At the MACE-MPA-0 (machine-learned potential) level, a neutral Cr vacancy in Nb2Cr (No. 139) (27-site supercell, μ_Cr at the Cr-rich limit) shows a formation energy of 1.93 eV.
At the MACE-MPA-0 (machine-learned potential) level, a neutral native Rb interstitial in Rb2Mn3Se4 (No. 72) (36-atom supercell, referenced to the pure elements) (remark: not the ground state) shows a formation energy of 0.54 eV.
At the SG4 level, a neutral Ag-on-Mg antisite defect in Mg2Sc2Ag3Zn (No. 115) (32-atom supercell, referenced to the pure elements) (remark: doubtful: it includes the strain energy of another functional's geometry) shows a formation energy of 0.45 eV.
According to HSE06, neutral C in an interstitial position in ScAg3Al2 (No. 194) (36-atom supercell, referenced to the pure elements) (remark: doubtful: it includes the strain energy of another functional's geometry) has a formation energy of 0.56 eV.
At the PBEsol level, a neutral Y-on-Zn antisite defect in YInZnS3 (No. 63) (36-atom supercell, referenced to the pure elements) (remark: doubtful: the cell's symmetry or starting geometry may have kept it from a lower structure) shows a formation energy of -0.96 eV.
According to PET-OMAD-S (machine-learned potential), a neutral Pd vacancy (site 3 of 4) in Mg2TaPd9 (No. 123) (24-atom supercell, referenced to the pure elements) has a formation energy of 1.58 eV.
At the PBEsol level, a neutral native Ag interstitial in γ-Ag9In4 (52-site supercell, μ_Ag at the Ag-rich limit) (remark: doubtful) shows a formation energy of 1.43 eV.
According to SCAN+rVV10, a neutral N vacancy in TiMoN (No. 129) (24-atom supercell, referenced to the pure elements) (remark: doubtful: it includes the strain energy of another functional's geometry) has a formation energy of 3.22 eV.
At the MS1 level, a neutral As vacancy (site 1 of 2) in CdHg4As2I4 (P21) (44-atom cell, from the pure elements) (remark: doubtful: it includes the strain energy of another functional's geometry) shows a formation energy of 1.87 eV.
At the HSE06 level, a neutral Pd-on-Te antisite defect (4-fold site) in Pd3Te8 (No. 148) (33-site supercell, μ_Pd at the Pd-rich limit) (remark: doubtful: it includes the strain energy of another functional's geometry) shows a formation energy of -0.25 eV.
At the PBEsol level, a neutral Ge vacancy in ZrCuGaGe (No. 129) (32-atom supercell, referenced to the pure elements) shows a formation energy of 2.79 eV.
At the r2SCAN+SOC level, a neutral Pt vacancy (8-fold site) in MgTi2Pt2CuZn2 (No. 115) (32-atom supercell, referenced to the pure elements) shows a formation energy of 3.53 eV.
According to r2SCAN+rVV10, a neutral O vacancy (site 1 of 3) in Y3O4Cl (Cmcm) (32-atom cell, from the pure elements) has a formation energy of 7.03 eV.
According to r2SCAN+D3(BJ), a neutral Cu-on-Hf antisite defect in Hf3PtCu2Zn3 (No. 157) (27-atom supercell, referenced to the pure elements) (remark: doubtful: it includes the strain energy of another functional's geometry) has a formation energy of 2.01 eV.
According to vdW-DF-cx, a neutral native Al interstitial in Ca2Zn4AlGe3 (No. 115) (40-atom supercell, referenced to the pure elements) (remark: doubtful: it includes the strain energy of another functional's geometry) has a formation energy of 2.81 eV.
According to LDA, a neutral Se vacancy (site 1 of 3) in Cd3ZnSe3Te (No. 25) (32-atom supercell, referenced to the pure elements) (remark: doubtful: it includes the strain energy of another functional's geometry) has a formation energy of 3.14 eV.